Simulation summary

| Crystal | Symmetry | Method | Result |
|---|---|---|---|
| Au7Cu | No. 225 | MACE-MPA-0 (machine-learned potential) | VRH shear modulus G 22.23 GPa; polycrystalline Young's modulus (Hill) 63.15 GPa; C11 151.3 GPa; C12 123.6 GPa; C44 30.49 GPa; Voigt-Reuss-Hill Poisson ratio ν_VRH 0.421 |
| NiAu8 | No. 139 | PET-OMat-S (machine-learned potential) | VRH shear modulus G 13.43 GPa; polycrystalline Young's modulus (Hill) 39.04 GPa; C11 151.6 GPa; C12 125.7 GPa; C13 138.1 GPa; C33 147.4 GPa |
| LuAlTa2O8 | Imm2 | MACE-MPA-0 (machine-learned potential) | VRH shear modulus G 89.17 GPa; polycrystalline Young's modulus (Hill) 232.1 GPa; Voigt-Reuss-Hill Poisson ratio ν_VRH 0.301; longitudinal sound velocity vl (polycrystalline) 6.223 km s⁻¹; transverse sound velocity vt of the polycrystalline aggregate 3.319 km s⁻¹; elastic Debye temperature θD 484.5 K |
| Mg2Hg4Te3Se3 | No. 1 | PBEsol | VRH shear modulus G 13.01 GPa; polycrystalline Young's modulus (Hill) 35.51 GPa; highest Γ-point phonon frequency of the simulation cell 283.8 cm-1; energy of mixing ΔE_mix (reference states: MgHg2Te3 and MgHg2Se3, both in space group Imm2) 20.96 meV atom⁻¹; Voigt-Reuss-Hill Poisson ratio ν_VRH 0.364; longitudinal sound velocity vl (polycrystalline) 3.045 km s⁻¹ |